DFT results

## bare W(110), reaction Hf(NEtMe)4 → C12H31HfN4* + H* (by C-H scission; Hf(NEtMe)4 = tetrakis(ethylmethylamido)hafnium) at a full inhibitor layer of pyridine (bound by pyridine → C5H4N* + ½ H2; 4.7 per nm²), 1.48 nm² cell, gas at 10 Pa
transition-state theory on rev-vdW-DF2//r2SCAN+rVV10 results
remark: not checked against measurements; an unconfirmed saddle; the inhibitors move aside, over an unknown barrier; with estimated vibrations
Arrhenius activation energy of the reaction from the adsorbed state (250 °C): 1.99 eV
log10 of the rate constant of the reaction from the adsorbed state in s⁻¹ (250 °C): -9.7
log10 of the reverse rate constant in s⁻¹ (250 °C): 4.9
log10 of the reaction probability per collision (250 °C): -25.3

## methyl-functionalized amorphous SiO2 (model of SiOCH) with 2.8 Si-CH3/nm² and 1.4 OH/nm², reaction O-H* + BCl3 → O-BCl2* + HCl, 10 Pa gas pressure, 1.45 nm² cell
transition-state theory on ωB97M-V//r2SCAN+rVV10 results
remark: r2SCAN+rVV10 missed its lab check on sticking probabilities; one patch of a glass that a learned potential made; the slab may have a lower form
Arrhenius activation energy of the reaction from the adsorbed state (250 °C): 0.64 eV
log10 of the rate constant of the reaction from the adsorbed state in s⁻¹ (250 °C): 6.8
log10 of the reverse rate constant in s⁻¹ (250 °C): 1.3
log10 of the reaction probability per collision (250 °C): -6.0

## Cu2O(100) with 5.6 bridging OH per nm² (a model of copper's native oxide), reaction O-H* + Ru(PhEt)(Et-chd) → O-Ru(PhEt)(Et-chd·H)* (Ru(PhEt)(Et-chd) = (1-ethyl-1,4-cyclohexadiene)(ethylbenzene)ruthenium), 1.43 nm² cell, gas at 10 Pa
transition-state theory on optB88-vdW//r2SCAN+rVV10 results
remark: r2SCAN+rVV10 missed its lab check on sticking probabilities; a lower path may exist; crowded by its periodic images
Arrhenius activation energy of the reaction from the adsorbed state (250 °C): 1.55 eV
log10 of the rate constant of the reaction from the adsorbed state in s⁻¹ (250 °C): -2.3
log10 of the forward rate per site in s⁻¹, ignoring the reverse reaction (250 °C): -6.0

## amorphous Al2O3 with 7.2×10¹⁴ OH/cm², reaction [C4H9O3P]H* + MoOCl4 → [C4H9O3P]MoOCl3* + HCl at a full inhibitor layer of butylphosphonic acid (bound by BuPO3H2 + OH* → PC4H10O3* + H2O; 5.4 per nm²), 10 Pa gas pressure, 1.11 nm² cell
transition-state theory on rev-vdW-DF2//r2SCAN+rVV10 results
remark: not checked against measurements; from a constrained structure, not a true saddle; one patch of a glass that a learned potential made; the reference layer relaxed to a lower form; the slab has a lower form; the true top may be higher; with estimated vibrations
Arrhenius activation energy of the reaction from the adsorbed state (400 °C): 1.31 eV
log10 of the rate constant of the reaction from the adsorbed state in s⁻¹ (400 °C): 2.5
log10 of the reaction probability per collision (400 °C): -11.9

## amorphous HfO2 with 6.7 OH per nm², reaction O-H* + MoO2Cl2 → O-MoO2Cl* + HCl at a full inhibitor layer of 3-hexyne (bound by hexyne + H* → C6H11*; 2.5 per nm²), 1.19 nm² cell, gas at 10 Pa
transition-state theory on HSE06-D3(BJ)//r2SCAN+rVV10 results
remark: not checked against measurements; an unconfirmed saddle; one patch of a glass that a learned potential made; with estimated vibrations
Arrhenius activation energy of the reaction from the adsorbed state (400 °C): 0.62 eV
log10 of the rate constant of the reaction from the adsorbed state in s⁻¹ (400 °C): 7.2
log10 of the reaction probability per collision (400 °C): -6.6

## Pt(111) (clean surface), reaction Hf(NMe2)4 → C8H23HfN4* + H* (by C-H scission; Hf(NMe2)4 = tetrakis(dimethylamido)hafnium) at a full inhibitor layer of 3-hexyne (bound by hexyne → C6H9* + ½ H2; 3.0 per nm²), 10 Pa gas pressure, 1.67 nm² cell
transition-state theory on rev-vdW-DF2//r2SCAN+rVV10 results
remark: not checked against measurements; with estimated vibrations
Arrhenius activation energy of the reaction from the adsorbed state (250 °C): 1.34 eV
log10 of the rate constant of the reaction from the adsorbed state in s⁻¹ (250 °C): -3.7
log10 of the reaction probability per collision (250 °C): -17.6

## non-crystalline Si3N4 with 4.3 surface NH2 and 4.3 surface NH per square nanometer, reaction [C5H7O2]* + Ru(dmpd)2 → dmpd* + [C5H7O2]Ru(dmpd) (Ru(dmpd)2 = bis(2,4-dimethylpentadienyl)ruthenium) at a full inhibitor layer of acetylacetone (enol) (bound by Hacac + NH2* → C5H7O2* + NH3; 3.4 per nm²), 10 Pa gas pressure, 1.16 nm² cell
transition-state theory on HSE06-D3(BJ)//r2SCAN+rVV10 results
remark: not checked against measurements; from a constrained structure, not a true saddle; its edge-sharing tetrahedra may be unusually reactive; one patch of a glass that a learned potential made; the slab has a lower form; with estimated vibrations
Arrhenius activation energy of the reaction from the adsorbed state (250 °C): 8.14 eV
log10 of the rate constant of the reaction from the adsorbed state in s⁻¹ (250 °C): -65.5
log10 of the reaction probability per collision (250 °C): -78.6

## Ru(0001) (clean surface), reaction C6H18NSi2* + H2O → SiMe3(NHSiMe3) + OH* at a full inhibitor layer of hexamethyldisilazane (bound by SiMe3(NHSiMe3) → Si2C6H18N* + ½ H2; 1.9 per nm²), 10 Pa gas pressure, 1.57 nm² cell
transition-state theory on rev-vdW-DF2//r2SCAN+rVV10 results
remark: r2SCAN+rVV10 missed its lab check on layers' densities and losses
Arrhenius activation energy of the reaction from the adsorbed state (250 °C): 0.73 eV
log10 of the rate constant of the reaction from the adsorbed state in s⁻¹ (250 °C): 6.4
log10 of the reverse rate constant in s⁻¹ (250 °C): 6.6
Arrhenius activation energy of desorption of the gaseous product (250 °C): 0.71 eV
log10 of the rate constant of desorption of the gaseous product in s⁻¹ (250 °C): 10.6
log10 of the reaction probability per collision (250 °C): -6.8

## H-passivated Si(100)-2×1 with each dimer atom bonded to one H, reaction Si-H* + Ru(C6H6)(chd) → Si-Ru(C6H6)(chd·H)* (Ru(C6H6)(chd) = (benzene)(1,3-cyclohexadiene)ruthenium), 10 Pa gas pressure, 1.18 nm² cell
transition-state theory on rev-vdW-DF2//r2SCAN+rVV10 results
remark: this method missed its lab check on sticking probabilities; a lower path may exist; with estimated vibrations
Arrhenius activation energy of the reaction from the adsorbed state (250 °C): 1.35 eV
log10 of the rate constant of the reaction from the adsorbed state in s⁻¹ (250 °C): -0.6
log10 of the reverse rate constant in s⁻¹ (250 °C): 1.7
log10 of the forward rate per site in s⁻¹, ignoring the reverse reaction (250 °C): -9.4

## amorphous MoO3 with 4.1 OH per nm² (a model of molybdenum's native oxide), reaction O-H* + Mo(NMe2)4 → O-Mo(NMe2)3* + HNMe2 (Mo(NMe2)4 = tetrakis(dimethylamido)molybdenum), 1.46 nm² cell, gas at 10 Pa
transition-state theory on HSE06-D3(BJ)//r2SCAN+rVV10 results
remark: r2SCAN+rVV10 missed its lab check on sticking probabilities; a higher saddle may lie on the way; a structure isn't fully relaxed; an unconfirmed saddle; one patch of a glass that a learned potential made
Arrhenius activation energy of the reaction from the adsorbed state (250 °C): 1.00 eV
log10 of the rate constant of the reaction from the adsorbed state in s⁻¹ (250 °C): 2.1
log10 of the reaction probability per collision (250 °C): 0.0

## Mo(110) (clean surface), reaction AlEt3 → AlEt2* + Et* (AlEt3 = triethylaluminium) at a full inhibitor layer of aniline (bound by aniline → C6H6N* + ½ H2; 2.6 per nm²), less one molecule per cell,, 10 Pa gas pressure, 1.54 nm² cell
transition-state theory on r2SCAN+rVV10 results
remark: not checked against measurements; an unconfirmed saddle; with estimated vibrations
Arrhenius activation energy of the reaction from the adsorbed state (250 °C): 0.50 eV
log10 of the prefactor of the reaction from the adsorbed state in s⁻¹ (250 °C): 13.0
log10 of the rate constant of the reaction from the adsorbed state in s⁻¹ (250 °C): 8.3
log10 of the reverse rate constant in s⁻¹ (250 °C): 8.5
log10 of the forward rate per site in s⁻¹, ignoring the reverse reaction (250 °C): 4.3

## bare Cu(111), reaction SiMe2(NMe2)2 → C6H17N2Si* + H* (by C-H scission; SiMe2(NMe2)2 = bis(dimethylamino)dimethylsilane), 0.88 nm² cell, gas at 10 Pa
transition-state theory on optB88-vdW//r2SCAN+rVV10 results
remark: r2SCAN+rVV10 missed its lab check on sticking probabilities
Arrhenius activation energy of the reaction from the adsorbed state (250 °C): 0.84 eV
log10 of the rate constant of the reaction from the adsorbed state in s⁻¹ (250 °C): 6.7
log10 of the reverse rate constant in s⁻¹ (250 °C): 11.7
log10 of the reaction probability per collision (250 °C): -4.8

## amorphous WO3 slab with a surface OH density of 4.1 per nm², modeling the native oxide on tungsten, reaction O-H* + Hf(NMe2)4 → O-Hf(NMe2)3* + HNMe2 (Hf(NMe2)4 = tetrakis(dimethylamido)hafnium) at a full inhibitor layer of (dimethylamino)trimethylsilane (bound by SiMe3(NMe2) + H* → SiC3H9* + C2H7N; 2.7 per nm²), less one molecule per cell,, 10 Pa gas pressure, 1.46 nm² cell
transition-state theory on rev-vdW-DF2//r2SCAN+rVV10 results
remark: not checked against measurements; from a constrained structure, not a true saddle; may be too low, as electrons probably enter the slab's coarsely sampled conduction band; one patch of a glass that a learned potential made; the top may be a constrained point on the way into the layer; with estimated vibrations
Arrhenius activation energy of the reaction from the adsorbed state (250 °C): 1.56 eV
log10 of the rate constant of the reaction from the adsorbed state in s⁻¹ (250 °C): -5.5
log10 of the reverse rate constant in s⁻¹ (250 °C): 6.2
log10 of the reaction probability per collision (250 °C): -19.4

## Si0.5Ge0.5(100)-(2×1), with one Cl on each dimer atom, reaction Cl* + Ge2H6 → H* + GeH2(GeH3)Cl, 1.22 nm² cell, gas at 10 Pa
transition-state theory on r2SCAN+rVV10 results
remark: this method missed its lab check on sticking probabilities; a lower path may exist; a lower, reacted state exists; one random arrangement of the alloy
Arrhenius activation energy of the reaction from the adsorbed state (250 °C): 1.39 eV
log10 of the prefactor of the reaction from the adsorbed state in s⁻¹ (250 °C): 11.6
log10 of the rate constant of the reaction from the adsorbed state in s⁻¹ (250 °C): -1.8
log10 of the reverse rate constant in s⁻¹ (250 °C): 2.4
log10 of the reaction probability per collision (250 °C): -15.8

## clean TiN(100) surface, reaction [C4H9S]* + Zr(NMe2)4 → NMe2* + [C4H9S]Zr(NMe2)3 (Zr(NMe2)4 = tetrakis(dimethylamido)zirconium) at a full inhibitor layer of butanethiol (bound by BuSH → C4H9S* + ½ H2; 5.6 per nm²), less one molecule per cell,, 10 Pa gas pressure, 1.78 nm² cell
transition-state theory on optB88-vdW//r2SCAN+rVV10 results
remark: not checked against measurements; a higher saddle may lie on the way; from a constrained structure, not a true saddle; its electronic state is in doubt; the reference layer relaxed to a lower form; with estimated vibrations
Arrhenius activation energy of the reaction from the adsorbed state (250 °C): 3.29 eV
log10 of the rate constant of the reaction from the adsorbed state in s⁻¹ (250 °C): -24.2

## hydroxylated m-ZrO2(-111) with 4.5 × 10¹⁴ bridging OH/cm², reaction O-H* + Hf(NMe2)4 → O-Hf(NMe2)3* + HNMe2 (Hf(NMe2)4 = tetrakis(dimethylamido)hafnium) at a full inhibitor layer of aniline (bound by aniline + OH* → C6H6N* + H2O; 2.3 per nm²), 10 Pa gas pressure, 1.33 nm² cell
transition-state theory on ωB97M-V//r2SCAN+rVV10 results
remark: not checked against measurements; from a constrained structure, not a true saddle; the top may be a constrained point on the way into the layer; with estimated vibrations
Arrhenius activation energy of the reaction from the adsorbed state (250 °C): 0.54 eV
log10 of the rate constant of the reaction from the adsorbed state in s⁻¹ (250 °C): 6.8
log10 of the reverse rate constant in s⁻¹ (250 °C): 6.6
log10 of the reaction probability per collision (250 °C): -2.9

## amorphous Ta2O5 (4.7 OH per nm²) with Ru(tmm)(CO)3 chemisorbed as O-Ru(CO)3(tmm·H)* via H transfer from O-H* to the tmm ligand, reaction Ru(CO)3(tmm·H)* + H2 → RuH(CO)3(tmm·H)* + H* (with that H on an atom that held the fragment, and then RuC7H8O3 leaves to the gas), 10 Pa gas pressure, 1.27 nm² cell
transition-state theory on optB88-vdW//r2SCAN+rVV10 results
remark: not checked against measurements; one patch of a glass that a learned potential made; the slab has a lower form
Arrhenius activation energy of the reaction from the adsorbed state (250 °C): 1.06 eV
log10 of the rate constant of the reaction from the adsorbed state in s⁻¹ (250 °C): 1.1
log10 of the reverse rate constant in s⁻¹ (250 °C): 0.4
Arrhenius activation energy of desorption of the gaseous product (250 °C): 1.14 eV
log10 of the rate constant of desorption of the gaseous product in s⁻¹ (250 °C): 8.2
log10 of the reaction probability per collision (250 °C): -9.5

## bare NiSi(010) surface, indexed in Pnma with b as the shortest axis, reaction [C6H5N]H* + HfCl4 → [C6H5N]HfCl3* + HCl at a full inhibitor layer of aniline (bound by aniline → C6H6N* + H*; 2.7 per nm²), 10 Pa gas pressure, 1.13 nm² cell
transition-state theory on rev-vdW-DF2//r2SCAN+rVV10 results
remark: not checked against measurements; from a constrained structure, not a true saddle; the slab has a lower form; with estimated vibrations
Arrhenius activation energy of the reaction from the adsorbed state (250 °C): 1.98 eV
log10 of the rate constant of the reaction from the adsorbed state in s⁻¹ (250 °C): -6.0
log10 of the reaction probability per collision (250 °C): -15.2